- B₅PN₂Sb₂ [Imm2, #44]: r²SCAN density 5.131 g cm⁻³, average nearest-neighbor distance ⟨d_NN⟩ 1.890 Å, cell length a 3.173 Å, b-axis lattice constant 3.184 Å, unit cell dimension c 22.84 Å, ⟨d_NN⟩ (N site, 4-fold coordination) 1.790 Å
- MnAu₃ [Pm-3m, #221]: r²SCAN (remark: not the ground state) density 15.60 g cm⁻³, average nearest-neighbor distance ⟨d_NN⟩ 2.896 Å, cell length a 4.096 Å, ⟨d_NN⟩ (Au site, 12-fold coordination) 2.896 Å
- GeSe [F-43m, #216], P = 2 GPa: r²SCAN+rVV10 density 4.311 g cm⁻³, average nearest-neighbor distance ⟨d_NN⟩ 2.667 Å, shortest distance between germanium and a neighbouring atom 2.667 Å [lab value: GeSe (orthorhombic, Pnma) at ambient pressure: density = 5.6 g/cm³ (298 K)]
- LaZn₂GeP [Cmcm, #63]: r²SCAN density 6.035 g cm⁻³, average nearest-neighbor distance ⟨d_NN⟩ 2.528 Å, cell length a 4.117 Å, b-axis lattice constant 12.80 Å, unit cell dimension c 7.794 Å, ⟨d_NN⟩ (P site, 2-fold coordination) 2.365 Å
- Hf2VS4Te2 [P3m1]: r²SCAN+D3(BJ) density 6.216 g cm⁻³, average nearest-neighbor distance ⟨d_NN⟩ 2.555 Å, cell length a 3.639 Å, unit cell dimension c 18.44 Å, ⟨d_NN⟩ (V site, 3-fold coordination) 2.365 Å
- Y₃Cd₂Al₇ [R-3m, #166]: r²SCAN density 4.684 g cm⁻³, average nearest-neighbor distance ⟨d_NN⟩ 2.838 Å, cell length a 5.587 Å, unit cell dimension c 26.77 Å, ⟨d_NN⟩ (Cd site, 6-fold coordination) 2.825 Å
- IrNi₃Ag₄ [R3m, #160]: PBEsol density 11.84 g cm⁻³, average nearest-neighbor distance ⟨d_NN⟩ 2.600 Å, cell length a 2.707 Å, unit cell dimension c 53.00 Å, ⟨d_NN⟩ (Ir site, 12-fold coordination) 2.778 Å
- Fe3Pd [P2/m]: PBEsol density 9.140 g cm⁻³, average nearest-neighbor distance ⟨d_NN⟩ 2.472 Å, cell length a 2.551 Å, b-axis lattice constant 4.051 Å, unit cell dimension c 4.915 Å, conventional-cell β 101.5 °